DFT results

Cl2 adsorbed on the Mo(110)(2×1)-O surface with O in threefold hollows at 1/2 ML (coverage 0.89 per nm², reacted: split into 2 × Cl (on Mo), 1 Cl-Cl bond opened) was studied in rev-vdW-DF2, where its d_min(Cl_ads-Mo_surf) equals 2.48 Å.